{"formula": "CsInS2", "sg": "R-3m", "xc": "WC", "me* [m_e]": 0.20}
{"formula": "C7H3IN4", "sg": "P21", "case": "at a pressure of 1.5 GPa", "xc": "DFT (LDA)", "remark": "doubtful", "me* [m_e]": 5.32}
{"formula": "C10H12O8", "sg": "P-1", "xc": "rVV10", "remark": "doubtful", "me* [m_e]": 5.10}
{"formula": "CuF2KPb2S2", "sg": "P-4m2", "case": "in the Pb2AgCuS2F2 lattice", "xc": "DFT-PBEsol", "me* [m_e]": 0.34}